DFT results

[PBEsol + Boltzmann transport with a constant mean free path] Ca-Rh-In compound CaRhIn₄ (Pmma, orthorhombic), relaxed using the r2SCAN functional, b the shortest axis and a the longest (remark: not checked against measurements): [ρ(B) − ρ(0)]/ρ(0) (orbital, B ⊥ J, mean of three axes, Bλ = 100 T nm) = 1.5 %, [ρ(B) − ρ(0)]/ρ(0) (orbital, B ⊥ J, mean of three axes, Bλ = 1000 T nm) = 42 %, orbital magnetoresistance with field parallel to current (average of three axes, B times mean free path = 100 T nm) = 0.60 %, orbital magnetoresistance with field parallel to current (average of three axes, B times mean free path = 1000 T nm) = 10 %
[r²SCAN+rVV10] bare α-Al2O3(0001), surface O atom (bonded to 5 Al; 2.2 Å below the adsorbate-free surface's top heavy atom; one of 2 alike) beside reacted GaMe3 (split into CH3Ga (on O) and 2 × CH3 (on Al)), coverage 0.73 per nm² (remark: other products may be lower): minimum O–Al bond length = 1.87 Å, maximum O–Al bond length = 2.11 Å
[DD-r²SCAN] bixbyite In2O3 (Ia-3), N on O's site next to N on O's site, in its lowest form at each charge (remark: the supercell may bias an open shell's anisotropy; not checked against measurements): P_min (q = +2, E_F at VBM), lowest principal value of the elastic dipole tensor P_ij (P > 0 for expansion) = 3.2 eV, intermediate principal component of the defect elastic dipole in charge state +2, Fermi energy at the valence-band maximum, positive for a defect that expands the host = 8.2 eV, largest principal value of the elastic dipole tensor in charge state +2 with the Fermi level at the VBM (positive for lattice expansion) = 13.8 eV
[HSE06 on r²SCAN geometries] isolated Sn atom dissolved in a-SiOₓ of composition x = 1.5, E_F = (E_VBM + E_CBM)/2 (remark: not checked against measurements; the glass is a bond-switching model; no lower charge was tried): charge state with the lowest formation energy = 0.00 e